Computed values

Formula & Symmetry & Theory & Result \\
\hline
UPdSb & P63mc & DFT (r2SCAN) & exothermicity of the reaction with ice 2.01 eV per molecule \\
tetragonal Cs$_2$PtI$_2$Cl$_4$ & #139 & hybrid DFT (HSE06) & theoretical band gap E$_g$ 1.54 eV \\
orthorhombic MnF$_4$ (manganese fluoride) & #59 & r2SCAN+U & net spin moment 0.00 μB/atom \\
rhombohedral ZrNi$_4$B (zirconium nickel boride) & #160 & DFT (r2SCAN) & theoretical band gap E$_g$ 0.00 eV \\